Computed values

formula, symmetry, theory, volume per atom [Å^3/atom]
ordered Mg0.5Hg0.5Te, No. 26, r2SCAN+rVV10, 34.1